DFT results

cubic TcP2O7 (Pa-3, no. 205) was studied in r2SCAN, where its ρ equals 3.29 g/cm³, its formation energy ΔE_cp relative to the most competing phases equals 47 meV/atom and its cohesive energy (E_coh) equals 5.38 eV per atom.